Simulation summary

At the HSE06 level, Ir₇NiSn₂Ge₂ (Cm) shows a theoretical energy gap of 0.0 eV. According to vdW-DF2, ScTi₂N₂ (Immm) has a theoretical energy gap of 0.0 eV. At the LDA level, K₂HOBr (P2₁/m) shows a theoretical energy gap of 3.4 eV. At the PBEsol+DMFT level, the (110) surface of TiMnFeCo (F-43m) (4.0 Å film) shows a theoretical energy gap of 0.0 eV.